* metathesis reaction ReCl5 + Al(CH3)3 → Re(CH3)Cl4 + Al(CH3)2Cl in the gas phase: ωB97X-D3(BJ) bond length r(Re–Cl) (reactant 1, reacting bond) 2.29 Å, Mayer bond order of the first reactant's reacting rhenium–chlorine bond 1.04, net charge on the Re atom in reactant 1 by Hirshfeld partitioning 0.46 e, reacting Al-C bond distance in reactant 2 1.96 Å, BO_Mayer(Al–C) of the reacting bond in reactant 2 1.05, Hirshfeld (stockholder) charge of aluminum in the second reactant 0.59 e